HSE06//r2SCAN+rVV10 gives the reaction H(surface) + 1/2 Cl2(g) → Cl(surface) + 1/2 H2(g) on H-passivated Ge(111) (one H per top Ge atom) in which 7.2 H/nm² have been swapped for Cl (lateral cell area of 1.25 nm²) (remark: r2SCAN+rVV10 missed its lab check on metals) a mean energy change of the reaction on going from zero to this coverage of -1.38 eV.